amorphous indium gallium zinc oxide with an atomic ratio of In:Ga:Zn = 5:1:3, In atom (bonded to 5 O; 3.61 Å from the defect) at interstitial H (charge -1; as H on metal; nearest metals Zn at 1.7 Å, In at 1.9 Å, In at 2.9 Å, Zn at 3.1 Å and In at 3.5 Å); LAK on r2SCAN geometries (remark: such values missed their lab check, which had only other elements; a learned potential made the glass; usually not the lowest form at this charge; includes a lasting rearrangement of the glass; the sign means little, as η is near 1); ¹¹⁵In quadrupolar coupling constant C_Q 69 MHz
clean Si(100)-p(2×2) with buckled dimers, etch step (*Si)2(*SiCl)SiCl → the surface without it + SiCl2(g) (SiCl2 leaving, with its neighbour's Cl; once the site has reacted with 1 Cl2), 1.18 nm² surface cell; r2SCAN+rVV10 (remark: this method missed its lab check on desorption; for the first to leave a perfect terrace); ΔE_rxn including desorption of the products 5.37 eV; ΔE_des of the gaseous product 2.74 eV
amorphous SiO2 film surface with an areal OH density of 4.1/nm², (cyclopentadienyl)tris(dimethylamido)hafnium adsorbed on a full inhibitor layer of 2,2,6,6-tetramethyl-3,5-heptanedione (enol) (bound by Hthd + OH* → C11H19O2* + H2O; 1.4 per nm²), less one molecule per cell,, 1.45 nm² supercell; r2SCAN+rVV10 (remark: one patch of a glass that a learned potential made; the slab has a lower form); closest H···O contact, H of the molecule to O of the surface 2.25 Å; vertical distance of the precursor's Hf above the undisturbed layer's highest heavy atom -0.2 Å; net molecular charge in the adsorbed state (Bader partitioning) 0.02 e
bare (100) face of TiN, reaction [C4H9S]* + MoCl5 → Cl* + [C4H9S]MoCl4* at a full inhibitor layer of butanethiol (bound by BuSH → C4H9S* + ½ H2; 5.6 per nm²), supercell area 1.78 nm², p_gas = 10 Pa; transition-state theory on rev-vdW-DF2//r2SCAN+rVV10 (remark: not checked against measurements; from a constrained structure, not a true saddle; the adsorbed precursor is ionized, so this holds only at about one per cell; the reference layer relaxed to a lower form; the top may be a constrained point on the way into the layer; with estimated vibrations); Arrhenius E_a of the reaction from the adsorbed state at 400 °C 2.34 eV; log k (base 10, k in s⁻¹) for the surface reaction from the adsorbed state at 400 °C -6.2; log₁₀ of the forward reaction rate per surface site (s⁻¹) at 400 °C, back reaction ignored -14.5